Calculated properties

rev-vdW-DF2 run on adsorbed Ta(NH₂)(HI)I₂ on ε-TaN(101̄1) (N termination) (remark: some starts fell apart, so it may be short-lived) finished: smallest bond length between Ta of the adsorbate and N of the surface = 2.15 Å, shortest bond from adsorbate Ta to surface Ta = 2.82 Å, smallest bond length between I of the adsorbate and Ta of the surface = 2.87 Å, smallest bond length between N of the adsorbate and Ta of the surface = 2.20 Å, longest intra-adsorbate Ta-I bond length = 2.96 Å, intra-adsorbate I–H bond length = 1.67 Å